Calculations on C_O accompanied by added H near the interface of an a-SiO2 layer on a-InGaZnO4 (model #2) (1.9 Å into the amorphous InGaZnO4 from interface 1) with HSE06 hybrid DFT (remark: one site in one model; includes a wider rearrangement of the stack; an unsure charge correction; the passivant doesn't stay bonded at the defect; its depth differs with its charge; not checked against measurements) yield a binding energy (positive if bound) relative to interstitial H 5.0 Å into the amorphous InGaZnO4 (Fermi level at the VBM of amorphous InGaZnO4) of 0.34 eV and a binding energy (positive if bound) relative to interstitial H 5.0 Å into the amorphous InGaZnO4 (Fermi level at the CBM of amorphous InGaZnO4) of 0.34 eV.